Calculated properties

formula; system; functional; remark; energy of the transition state less that on the clean surface, both relative to the gas [eV]
reaction cyclo[C(C)CCHC(CC)CHCH]* → CCHC(CC)CHCHCC* on Ru(0001) precovered with 9.8 O per nm²; slab cell with a surface area of 1.02 nm²; rev-vdW-DF2; this method missed its lab check on clean surfaces' barriers; 3.74
reaction SiH2Cl2* → SiHCl2* + H* on Ni/Si-terminated NiSi(111) precovered with 1.9 acac per nm²; 1.54 nm² cell, acac: acetylacetonate; r²SCAN+rVV10//rev-vdW-DF2; "the same calculation in rev-vdW-DF2 missed its lab check on clean surfaces' barriers; it binds differently on the clean surface; the clean surface's cell may differ in width"; -0.37
H₂O* + F* → HF* + OH* over Mo(110) at an F precoverage of 10.7 per nm²; slab cell with a surface area of 1.12 nm²; rev-vdW-DF2; "this method missed its lab check on clean surfaces' barriers; the layer has a lower arrangement that the search missed; the layer rearranges into a higher form than its reference, and a lower one may exist"; 0.18
reaction Rh(cod)(Cp)* → Rh(cyclo[CCHCHCHCH])(cod)* + H* on Rh(111) precovered with 3.8 NH per nm²; 1.57 nm² cell, cod: 1,5-cyclooctadiene; optB88-vdW//rev-vdW-DF2; "the same calculation in rev-vdW-DF2 missed its lab check on clean surfaces' barriers; it binds differently on the clean surface"; 0.20
the reaction IrCl* → Ir* + Cl* on Ir(111) precovered with 16.5 Si per nm²; 1.03 nm² cell; r²SCAN+rVV10//rev-vdW-DF2; "the same calculation in rev-vdW-DF2 missed its lab check on clean surfaces' barriers; the layer has a lower arrangement that the search missed; the saddle has no imaginary mode on a rigid slab; the surface itself rearranges; counts from the reactant's rearranged layer; the top may be too high, as its layer is in a higher form than the reactant's; the layer is metastable"; -2.49
elementary step Al(C₂H₅)₃* → Al(C₂H₅)₂* + C₂H₅* over the Al termination of θ-CuAl₂(001) in the presence of 4.1 preadsorbed C₂H₅ species per nm²; slab cell with a surface area of 1.46 nm²; r²SCAN+rVV10//rev-vdW-DF2; "the same calculation in rev-vdW-DF2 missed its lab check on clean surfaces' barriers; the layer rearranges into a higher form than its reference, and a lower one may exist; getting through the layer probably has a higher barrier; it binds differently on the clean surface"; 0.94
the reaction SiH4* → SiH3* + H* on Si-terminated C54-TiSi2(111) precovered with 8.8 Si per nm²; 1.36 nm² cell; r²SCAN+rVV10//rev-vdW-DF2; "the same calculation in rev-vdW-DF2 missed its lab check on clean surfaces' barriers; the clean surface's value is doubtful; it binds differently on the clean surface"; 1.06